DFT results

CsHgCl3 [No. 198] was studied in PBE, where its magnetic moment equals 0.00 μB/atom. Within r²SCAN+rVV10, EuCuAs [P63/mmc] is found to have a volume of 20.6 Å³/atom.